First-principles data

Calculations on a Ga atom (bonded to 4 O; 3.47 Å from the defect) at an O vacancy (charge 0; the missing O was bonded to 3 In; nearest metals In at 1.8 Å, In at 2.0 Å, In at 2.5 Å, Zn at 3.4 Å and Ga at 3.5 Å) in amorphous mixed oxide of indium, gallium and zinc in the atomic proportions 2:3:1 with r2SCAN (remark: such values missed their lab check; a learned potential made the glass; the sign means little, as η is near 1) yield a ⁷¹Ga NMR quadrupolar coupling parameter C_Q of -18.3 MHz and a η (EFG) of 0.94.

Calculations on a Ga atom (bonded to 4 O at 1.81 to 1.85 Å) in amorphous ternary oxide containing gallium and zinc in a mole ratio of 5 to 1 (quenched structure 5, no defects) with r2SCAN (remark: such values missed their lab check; a learned potential made the glass) yield a ⁷¹Ga NMR quadrupolar coupling parameter C_Q of 13.3 MHz and a η (EFG) of 0.47.

With HSE06 on r²SCAN geometries, we obtain for a Ga atom (bonded to 5 O; 1.99 Å from the defect) at an O vacancy with one H 3.4 Å away (charge +1; as H on metal; the missing O was bonded to 1 In and 3 Ga; the metals nearest to the vacant site are Ga at 1.8 Å, Ga at 2.0 Å, Ga at 2.2 Å, In at 2.7 Å and Ga at 3.3 Å) in amorphous ternary oxide containing indium and gallium in a mole ratio of 1 to 2 (remark: such values missed their lab check; a learned potential made the glass; the sign means little, as η is near 1) a ⁷¹Ga NMR quadrupolar coupling parameter C_Q of -26.1 MHz.

Calculations on a Ga atom (bonded to 4 O; 3.22 Å from the defect) at interstitial H (charge -1; as H on metal; nearest metals Ga at 1.6 Å, Ga at 2.3 Å, Ga at 3.0 Å, Ga at 3.1 Å and Ga at 3.2 Å) in Ga2O3 in the amorphous phase with r2SCAN (remark: such values missed their lab check; a learned potential made the glass; usually not the lowest form at this charge) yield a ⁷¹Ga NMR quadrupolar coupling parameter C_Q of -18.0 MHz and a η (EFG) of 0.51.

With HSE06 on r²SCAN geometries, we obtain for a Ga atom (bonded to 4 O; 1.56 Å from the defect) at an O vacancy (charge +2; the missing O was bonded to 3 Ga; nearest metals Ga at 1.6 Å, Ga at 2.0 Å, Ga at 2.1 Å, In at 2.9 Å and Ga at 3.6 Å) in amorphous ternary oxide containing indium and gallium in a mole ratio of 1 to 5 (remark: such values missed their lab check; a learned potential made the glass) a ⁷¹Ga NMR quadrupolar coupling parameter C_Q of -12.8 MHz.

Calculations on a Ga atom (bonded to 4 O; 2.63 Å from the defect) at an O vacancy holding one H (charge +1; as H on metal; the missing O was bonded to 2 Ga and 1 Zn; nearest metals Ga at 2.1 Å, Zn at 2.4 Å, Ga at 2.5 Å, Ga at 2.6 Å and Zn at 3.2 Å) in amorphous ternary oxide containing gallium and zinc in a mole ratio of 2 to 1 with LAK on r²SCAN geometries (remark: such values missed their lab check; a learned potential made the glass) yield a ⁷¹Ga NMR quadrupolar coupling parameter C_Q of 18.5 MHz.

With HSE06 on r²SCAN geometries, we obtain for a Ga atom (bonded to 4 O at 1.82 to 1.92 Å) in amorphous In-Ga-Zn oxide (In:Ga:Zn = 1:4:1) (defect-free, quenched sample 7) (remark: such values missed their lab check; a learned potential made the glass) a ⁷¹Ga NMR quadrupolar coupling parameter C_Q of 16.3 MHz.

With LAK on r²SCAN geometries, we obtain for a Ga atom (neighbours O at 1.84, 1.89, 1.91 and 2.24 Å; H at 1.66 Å; nearest metal Ga at 2.98 Å; 1.66 Å from the defect) at an O vacancy holding one H (charge +1; as H on metal; the missing O was bonded to 2 In and 1 Ga; nearest metals Ga at 1.7 Å, In at 2.2 Å, In at 2.3 Å, In at 3.6 Å and In at 3.7 Å) in amorphous ternary oxide containing indium and gallium in a mole ratio of 1 to 1 (remark: such values missed their lab check; a learned potential made the glass) a ⁷¹Ga NMR quadrupolar coupling parameter C_Q of -16.6 MHz and a η (EFG) of 0.74.